Calculated properties

compound; symmetry; method; result
InPt₂Sc; P6₃/mmc; PET-OMat-S (machine-learned potential); "elastic constant C44 19.22 GPa; Poisson's ratio (Voigt–Reuss–Hill average) 0.394; polycrystalline longitudinal sound velocity 3.828 km s⁻¹; transverse acoustic velocity v_T in polycrystalline form 1.599 km s⁻¹; θ_D from the mean sound velocity 201.2 K"
AgBa₂O₃; Immm; LDA; lowest zone-center optical phonon frequency (negative if imaginary) 91.85 cm⁻¹